Computed values

MACE-MPA-0 (machine-learned potential) predicts that tetragonal MgY<sub>2</sub>GeO<sub>6</sub> (P4/mmm, #123) has a lowest optical phonon at the zone centre (negative if imaginary) of -124.6 cm⁻¹.